DFT results

## tetragonal ordered Sn₀.₅Si₀.₅O₂ (#113), neutral vacancy on the silicon sublattice, 24-atom cell
mBJ results
net spin magnetic moment per cell: 4 Bohr magnetons
largest local magnetic moment (spin contribution): 0.760 Bohr magnetons